DFT results

Formula  Case  Theory  Remark  kB T² d ln k/dT for the reaction from the adsorbed state at 250 °C [eV]  Common logarithm of the forward reaction rate coefficient (per second, from the adsorbed state) at 250 °C  log10 of the back-reaction rate constant in s⁻¹ at 250 °C  Arrhenius desorption energy E_des of the gaseous product, T = 250 °C [eV]  log10[k_des(product) (s⁻¹)] at 250 °C  Decadic logarithm of the reaction probability per incident molecule at 250 °C
methylated a-SiO2 slab modeling SiOCH, bearing 2.8 Si-CH3 groups and 1.4 OH groups per nm²  reaction C3H9Si* + H2 → C3H10Si + H* at a full inhibitor layer of hexamethyldisilazane (bound by SiMe3(NHSiMe3) + H* → SiC3H9* + SiC3H11N; 0.7 per nm²), 1.45 nm² periodic slab, gas held at 10 Pa  transition-state theory on optB88-vdW//r²SCAN+rVV10  r2SCAN+rVV10 missed its lab check on layers' densities and losses; one patch of a glass that a learned potential made; the slab may have a lower form  2.62  -14.7  -3.1  0.52  10.7  -27.3